Computed values

Compound; Symmetry; System; Method; Remark; Result; experimental value
Na2CoNiO4; P-3m1; +0.8% biaxial strain in the (0001) plane; CHGNet 0.3.0 (machine-learned potential); -; "energy relative to the unstrained cell 0.744 meV/atom; mean in-plane stress, positive in tension 1.494 GPa"; -
Al2NP; R3m; +3.38% shear strain between [0001] and [1-100]; PBE+D3(BJ); -; "energy relative to the unstrained cell 2.613 meV/atom; shear stress 1.634 GPa"; -
V2CN; P4/mmm; at 8 GPa; DFT (r2SCAN); -; calculated band gap 0.00 eV; -
RbSrLaTeO6; F-43m; -; GW (G₀W₀@PBE); -; calculated smallest direct gap 5.074 eV; -
cubic NiO; -; -; DFT (LDA); "not the ground state; doubtful: the cell isn't fully relaxed"; "density of states within about 0.2 eV of the Fermi level 0.880 states/eV per atom; mean Fermi velocity 3.966 10⁵ m/s; spin polarisation near the Fermi level -18.63 %; largest spin moment on one atom 0.707 μB"; ordered moment 2 μB (rock salt, for Ni)
Fe2CoPt; Amm2; -; MACE-MPA-0 (machine-learned potential); -; volume 12.9 Å³ per atom; -
GaAl2BP4; Pmm2; -; DFT (LDA); -; formation energy -0.37 eV per atom; -
GeSi3O8; Cmmm; +1% biaxial strain in the (001) plane; DFT-PBEsol; -; "lowest optical phonon at the zone centre (negative if imaginary) 204.8 cm⁻¹; mean electronic relative permittivity 3.685; long-wavelength refractive index (mean over directions) 1.920"; -